First-principles data

## Al8AsP3Sb4 (space group R3m)
DFT-PBEsol results
mean electron effective mass: 0.18 electron masses

## Bi2Se2IBr (space group Pmn21)
MS2 results
remark: doubtful: it relaxed to a cell whose proportions differ from the given one's by over 8%
mean electron effective mass: 0.46 electron masses

## ordered AlTe0.5Se0.5 (space group R3m), atomically thin sheet, 2 layers thick
PBE+D3(BJ) results
mean electron effective mass: 0.43 electron masses

## ordered CdHf0.5Zr0.5O3 (space group R3)
DFT-PBEsol results
mean electron effective mass: 0.38 electron masses

## Sr2HfPbO6 (space group P4/mmm)
DFT-PBEsol results
mean electron effective mass: 0.29 electron masses

## SnSi5C6 (space group Pm)
DFT-PBEsol results
mean electron effective mass: 0.29 electron masses

## HfZrSiGeO8 (space group I-4m2)
DFT-PBEsol results
remark: doubtful
mean electron effective mass: 0.63 electron masses

## aluminum indium gallium selenide AlIn2Ga9Se12 (space group P31m)
PBE+D3(BJ) results
mean electron effective mass: 0.11 electron masses

## ordered Mg3Sb0.5P0.5As (space group Fmm2)
r²SCAN+D3(BJ) results
mean electron effective mass: 0.28 electron masses

## ordered KAl0.5In0.5Te2 (space group I-42m)
DFT-PBE results
mean electron effective mass: 0.31 electron masses

## LiSbO2 (space group P4mm), sheet, 2 layers
rev-vdW-DF2 results
mean electron effective mass: 0.36 electron masses

## BiY2Sb3O8Br2 (space group I4mm)
DFT-PBEsol results
mean electron effective mass: 0.24 electron masses

## La4SeSO12 (space group C2)
PBE+D3 results
mean electron effective mass: 1.28 electron masses

## 1T-SnS2
PBE+D3(BJ) results
mean electron effective mass: 0.38 electron masses

## Bi3SbSe3Te3 (space group Cm)
r²SCAN+D3(BJ) results
mean electron effective mass: 0.13 electron masses

## β-V2O5 (space group P21/m), sheet, 2 layers
PBE+D3(BJ) results
mean electron effective mass: 0.70 electron masses

## ordered Cs1.5K0.5PO3F (space group Pmn2_1)
LAK results
mean electron effective mass: 0.46 electron masses

## barium hafnium oxide Ba3HfO5 (space group I4/mcm)
DFT-PBE results
mean electron effective mass: 0.40 electron masses

## CrSiTe3 (space group R-3), atomically thin sheet, 2 layers thick
DFT (LDA) results
mean electron effective mass: 0.62 electron masses

## lutetium indium aluminum oxide LuIn3Al4O12 (space group R3)
DFT-PBEsol results
mean electron effective mass: 0.31 electron masses

## GeSb2Se4 (space group R3m)
r²SCAN+rVV10 results
remark: doubtful
mean electron effective mass: 0.17 electron masses

## Sn2GeN4 (space group I-42d)
DFT-PBEsol results
mean electron effective mass: 0.10 electron masses

## Janus SnSSe, atomically thin sheet, 4 layers thick
PBEsol+D3(BJ) results
remark: doubtful: the gap is so narrow that the bands may be inverted
mean electron effective mass: 0.33 electron masses

## ordered LiCl0.75Br0.25 (space group C2/m)
DFT-PBEsol results
mean electron effective mass: 0.44 electron masses

## Ga2InAsP2 (space group Cc)
AM05 results
mean electron effective mass: 0.07 electron masses

## m-GaTe, atomically thin sheet, 1-layer-thick film
r²SCAN+D3(BJ) results
mean electron effective mass: 0.31 electron masses

## scandium zinc indium oxide ScZnInO4 (space group R3m)
DFT-PBEsol results
mean electron effective mass: 0.25 electron masses

## YLa3O4I4 (space group I4mm)
PBE+D3(BJ) results
mean electron effective mass: 0.88 electron masses

## ordered W0.5Mo0.5S1.5Se0.5 (space group Pm), atomically thin sheet, 2 layers thick
PBE+D3(BJ) results
remark: doubtful
mean electron effective mass: 0.51 electron masses

## strontium cadmium fluoride Sr3CdF8 (space group Pm-3m)
DFT-PBEsol results
mean electron effective mass: 0.55 electron masses

## α-PtO2 (space group P-3m1)
PBE+D3(BJ) results
mean electron effective mass: 0.93 electron masses

## SnTiHf4SiGeO16 (space group Pmmm)
DFT-PBE results
remark: doubtful
mean electron effective mass: 1.16 electron masses